DFT results

BaC2O5 (C2/c) | HSE06 | computed band gap 6.81 eV